Computed values

Task: estimate the r2SCAN result for TiWTc<sub>2</sub>(221) surface (Fm-3m).
Answer: work function 4.1 eV

Q: What does r2SCAN give for Fe<sub>2</sub>CrGe(110) surface (Fm-3m)?
A: The work function is 4.5 eV.

Task: estimate the r2SCAN result for Fe<sub>3</sub>AlC(0001) surface (R-3m).
Answer: work function 5.0 eV

Task: estimate the r2SCAN result for ZrMoN<sub>2</sub>(012) surface (Pnma).
Answer: work function 3.8 eV